revPBE gives an atomically thin sheet of CrI2Cl (remark: doubtful: it includes the strain energy of another functional's geometry) an energy of mixing from CrCl3 and CrI3 as such sheets of 15.85 meV/atom.

HSE03 predicts that SnGeSiN4(010) surface (P21/m) (4.7 Å slab) has a theoretical band gap of 0.76 eV.

r²SCAN gives a neutral aluminum vacancy (site 1 of 2) in MgAl3B8 (Pmmm) (48-atom cell, chemical potentials of the pure elements) (remark: doubtful) a formation energy of 0.54 eV.

r²SCAN+D3(BJ) gives mercury replacing gallium (site 2 of 4) in Ga4TeSe2S (P3m1) (1 out of 16) a lattice constant a of 3.828 Å, a lattice constant c of 15.95 Å, a mean distance from the doped site to its 4 nearest neighbours of 2.585 Å and a change in volume per atom of -0.145 %.

r²SCAN+D4 gives the (010) surface of Ga3AsSb2 (Imm2) (19.0 Å film) an electron affinity of 4.18 eV.

RPBE predicts that a (100)-oriented film of TiZr (film thickness ca. 8 Å, Miller–Bravais indices {11-20} in the hexagonal parent, Ga substitution at the outermost Ti positions) (remark: doubtful) has a work function of 3.26 eV.

GGA-PBEsol predicts that CoAgCu2Al6(11-20) surface (P3m1) (4.1 Å slab) has a work function of 4.56 eV.

r²SCAN predicts that Ga4AlP5(100) surface (Imm2) (7.8 Å slab) has a mean distance to the nearest neighbour of 2.331 Å, a distance between the film's outermost nuclei of 6.194 Å and a shortest distance between two atoms of 2.318 Å.

GGA-PBEsol gives Pt2GeSi(010) surface (P21/m) (5.5 Å slab) a work function of 4.71 eV.

DFT-LDA gives Mg8S3O5 (C2) a mean distance from O to its 4 nearest neighbours of 2.023 Å and a mean distance from S to its 4 nearest neighbours of 2.332 Å.

DFT-LDA gives an atomically thin sheet of CrBr3 (R-3) (layer count 1) an electron affinity of 5.06 eV.

PET-OMAD-S (machine-learned potential) predicts that Ba4Hf3ZrS12 (P-1) has an energy of mixing from BaZrS3 and BaHfS3 in the Pnma structure of -0.387 meV/atom.

GGA-PBE predicts that a neutral hafnium vacancy in AlB2-type HfB2 (P6/mmm) (24-atom supercell, Hf-rich conditions) (remark: doubtful: it includes the strain energy of another functional's geometry) has a formation energy of 5.29 eV.

GGA-PBE predicts that TiNbO4(100) surface (Cmmm) (6.7 Å slab) has a work function of 4.68 eV.

GGA-PBEsol predicts that aluminum replacing mercury in potarite (PdHg) (P4/mmm) (1 out of 16) has a density of states within about 0.4 eV of the Fermi level of 0.311 states/eV per atom.

HSE gives InAlO3(010) surface (Cc) (6.1 Å slab) a theoretical smallest direct gap of 3.624 eV.

GGA-PBEsol predicts that HfVN2(11-20) surface (P-6m2) (8.9 Å slab) (remark: doubtful: it includes the strain energy of another functional's geometry) has a surface energy of 2.41 J/m2.

PET-OMAD-S (machine-learned potential) predicts that a neutral niobium-on-tantalum antisite defect in TaNbWP3 (P3m1) (24-atom cell, chemical potentials of the pure elements) has a formation energy of -0.21 eV.

TPSS gives SnGeSi14 (Cm) (remark: doubtful: it includes the strain energy of another functional's geometry) an energy of mixing from GeSi7 and SnSi7 in the Pm structure of 3.610 meV/atom.

DFT-LDA predicts that an atomically thin sheet of TiSnSe4 (P2/m) (2-layer slab) has a cleavage energy of 0.23 J/m2.

GGA-PBEsol predicts that Al2GaNP2(11-20) surface (P3m1) (7.3 Å slab) has a theoretical band gap of 1.37 eV.

MACE-MPA-0+D3(BJ) (machine-learned potential) gives Sc2YInO6 (R3) a bulk modulus of 160 GPa.

GGA-PBE predicts that lead replacing bismuth in PdBi (P63/mmc) (1 out of 16) has a density of states within about 0.4 eV of the Fermi level of 0.513 states/eV per atom.

PET-OMAD-S (machine-learned potential) predicts that the (11-20) surface of IrCu (R-3m) (4.0 Å film) has a surface energy of 2.71 J/m2.

r²SCAN predicts that Y2Tl5In (I4/mmm) has a density of states within about 0.4 eV of the Fermi level of 0.464 states/eV per atom.

GGA-PBE predicts that Sr2HfTiO6 (I4/m) (remark: doubtful) has a mean electron effective mass of 0.84 m_e.

GGA-PBE predicts that WMo2(001) surface (Fmmm) (20.2 Å slab) has a work function of 4.50 eV.

HSE06@PBE predicts that a (10-11)-oriented film of LiNbO3 (approximately 9 Å thick, with S on the outermost O sites) has an electron affinity of 3.81 eV.

GGA-PBE predicts that Mg substituting for Li in rock-salt LiCl (Fm-3m) (1 in 27) has a net spin moment of the cell of 1 μB and a largest spin moment on one atom of 0.965 μB.

HSEsol predicts that LiCuBr2(100) surface (Pmn21) (6.0 Å slab) has a theoretical band gap of 3.87 eV.

PET-OMAD-S (machine-learned potential) predicts that zinc-blende AlP(110) surface (F-43m) (13.5 Å slab) has a surface energy of 1.02 J/m2.

GGA-PBE predicts that LiRh(11-20) surface (P-6m2) (5.3 Å slab) (remark: doubtful) has a density of states within about 0.2 eV of the Fermi level of 1.284 states/eV per atom.